Within DFT-HSE06, the (110) face of ordered In$_{0.5}$Ga$_{0.5}$As$_{0.5}$Sb$_{0.5}$ in P222$_1$ (17.3 Å film) is found to have a CBM depth below vacuum of 4.02 eV.